According to r2SCAN meta-GGA, La₄PtCu₂Si₃HCl in R3m, #160 has a magnetic moment per atom of 0.00 μB per atom.
At the r2SCAN meta-GGA level, Zn₃Sn₅Ge₂P₆ in I4̄3m, #217 shows a magnetic moment per atom of 0.00 μB per atom.
According to r2SCAN meta-GGA, Ag7Au8As in I4/mmm has a magnetic moment per atom of 0.00 μB per atom.
At the HSEsol level, Sr4TiN4 in P-43m shows a magnetic moment per atom of 0.00 μB per atom.
At the r2SCAN meta-GGA level, YPd₅Hg₄ in I4/mmm, #139 shows a magnetic moment per atom of 0.00 μB per atom.
At the r2SCAN meta-GGA level, W₂MoAu₂Si₅ in Pmmn, #59 shows a magnetic moment per atom of 0.00 μB per atom.
At the r2SCAN meta-GGA level, LaHf2NbC2N2 in R-3m shows a magnetic moment per atom of 0.00 μB per atom.
At the r2SCAN meta-GGA level, Mn5GaN2 in Cmmm shows a magnetic moment per atom of 0.00 μB per atom.
At the r2SCAN meta-GGA level, Na9W3SbS16 in P-4 shows a magnetic moment per atom of 0.00 μB per atom.
At the r2SCAN meta-GGA level, SrCu₂Si in P6₃/mmc, #194 shows a magnetic moment per atom of 0.00 μB per atom.
According to r2SCAN meta-GGA, Ti₄GaGe in P6̄m2, #187 (remark: the magnetic order is undecided) has a magnetic moment per atom of 0.14 μB per atom.
According to r²SCAN+rVV10, Dy₂CF₂ in P4/nmm, #129 (remark: 4f moments left out) has a magnetic moment per atom of 0.00 μB per atom.
According to r2SCAN meta-GGA, Y₁₅CuTi₁₅WO₅₆ in R3̄m, #166 has a magnetic moment per atom of 0.00 μB per atom.
At the r2SCAN meta-GGA level, Nb11Pd9Te4 in C2/m shows a magnetic moment per atom of 0.00 μB per atom.
According to r²SCAN+rVV10, SrMgSn2O6 in R-3 has a magnetic moment per atom of 0.00 μB per atom.
At the r2SCAN meta-GGA level, Li₃SbO₄ (lithium orthoantimonate) in P2/c, #13 shows a magnetic moment per atom of 0.00 μB per atom.
At the r2SCAN meta-GGA level, ScTiW₂ in Fm3̄m, #225 shows a magnetic moment per atom of 0.00 μB per atom.
At the r²SCAN+rVV10 level, AgBeGaTe₃ in Cm, #8 shows a magnetic moment per atom of 0.00 μB per atom.
At the r2SCAN meta-GGA level, Lu₅Si₄ in Pnma, #62 shows a magnetic moment per atom of 0.00 μB per atom.
According to r2SCAN meta-GGA, MoB₂O₆ in P1̄, #2 has a magnetic moment per atom of 0.00 μB per atom.
According to r²SCAN+rVV10, CsHf₁₂In₃Bi₃ in P3̄m1, #164 has a magnetic moment per atom of 0.00 μB per atom.
According to r2SCAN meta-GGA, Sc₄Zr₃Ta₄C₈ in C2/m, #12 (remark: the magnetic order is undecided) has a magnetic moment per atom of 0.05 μB per atom.
At the r2SCAN meta-GGA level, CsNi20N4 in P4/mmm (remark: the magnetic order is undecided) shows a magnetic moment per atom of 0.34 μB per atom.
According to r²SCAN+rVV10, NaAlTe₂ in Pna2₁, #33 has a magnetic moment per atom of 0.00 μB per atom.